amorphous SiO2 with 4.1 OH per nm², C atom (in a molecule with no bond to the surface; bonded to 3 H and Hf; C-Hf 2.24 Å) of intact adsorbed HfCp2Me2, coverage 0.69 per nm² by PBEsol ΔSCF on r²SCAN+rVV10 geometries (remark: its lab check passed, but had no case like this; one small patch, and a learned potential made the glass; the surface is metastable, as it has a lower form) → C 1s binding energy (referenced to the vacuum level of the adsorbate-free surface, calibrated to one measured line) 288.02 eV
bare Mo(110), C atom (in C4H4S; bonded to H and C, and to 3 Mo of the surface) of reacted thiophene (rearranged), coverage 0.89 per nm² by r²SCAN ΔSCF on r²SCAN+rVV10 geometries (remark: its lab check passed, but had no case like this; other products may be lower) → C 1s core-level binding energy (CLBE, Fermi-level reference, aligned to one measured peak) 283.80 eV
Ru(0001) fully covered with fcc-site H, C atom (in C5H9N2, which has no bond to the surface; bonded to H and 2 N) of reacted 1,3-dimethylimidazol-2-ylidene (turned into C5H9N2 (with H from the slab, with no bond to the surface)), 0.99 nm⁻² coverage by PBEsol ΔSCF on r²SCAN+rVV10 geometries (remark: its lab check passed, but had no case like this; other products may be lower; a charge-transfer final state, so the main line may lie higher) → C 1s core-level binding energy (CLBE, Fermi-level reference, aligned to one measured peak) 286.94 eV
OH-terminated m-ZrO<sub>2</sub>(-111) (4.5 bridging OH nm⁻²), C atom (in C6H17N2OZr; bonded to 2 H, N and C; one of 2 alike) of the adsorbed product of the step O-Zr(NEtMe)3* + H2O → O-Zr(NEtMe)2(OH)* + HNEtMe (earlier: Zr(NEtMe)4 binds at O-H and loses NEtMe as HNEtMe), 0.75 nm⁻² coverage by PBEsol ΔSCF on r²SCAN+rVV10 geometries (remark: its lab check passed, but had no case like this; the product may have lower forms) → C 1s binding energy (referenced to the vacuum level of the adsorbate-free surface, calibrated to one measured line) 290.52 eV
Al<sub>2</sub>O<sub>3</sub> (amorphous, 7.2 surface F per nm²), C atom (in C2H6Al; bonded to 3 H and Al; one of 2 alike) of reacted AlMe3 (split into C2H6Al (on F) and CH3 (on Al)), 0.90 nm⁻² coverage by PBEsol ΔSCF on r²SCAN+rVV10 geometries (remark: its lab check passed, but had no case like this; one small patch, and a learned potential made the glass; the surface is metastable, as it has a lower form; other products may be lower) → C 1s binding energy (referenced to the vacuum level of the adsorbate-free surface, calibrated to one measured line) 289.77 eV
bare AlN(10-10), C atom (bonded to 3 H and N; one of 2 alike) of intact adsorbed HNMe2, coverage 1.08 per nm² by r²SCAN ΔSCF on r²SCAN+rVV10 geometries (remark: its lab check passed, but had no case like this) → C 1s binding energy (referenced to the vacuum level of the adsorbate-free surface, calibrated to one measured line) 291.48 eV
non-crystalline HfO<sub>2</sub> carrying 6.7 OH per nm² of surface, C atom (bonded to 3 H and Si; one of 3 alike) of intact adsorbed SiHMe3, 0.84 nm⁻² coverage by r²SCAN ΔSCF on r²SCAN+rVV10 geometries (remark: its lab check passed, but had no case like this; one small patch, and a learned potential made the glass) → C 1s binding energy (referenced to the vacuum level of the adsorbate-free surface, calibrated to one measured line) 289.06 eV
Si(100)-(2×1) with two H atoms per dimer, one at each end, C atom (in C5H3F6O2; bonded to H, O and 2 C) of reacted hexafluoroacetylacetone (enol) (turned into C5H3F6O2 (with H from the slab, on Si)), 0.85 nm⁻² coverage by HSE06 ΔSCF on r²SCAN+rVV10 geometries (remark: its lab check passed, but had no case like this; other products may be lower) → C 1s binding energy (referenced to the vacuum level of the adsorbate-free surface, calibrated to one measured line) 292.10 eV